SnSi2Ge3 [P3m1], (11-20)-plane biaxial strain: -1.6% | PET-OMat-S (machine-learned potential) | atomic volume: 23.9 A^3/atom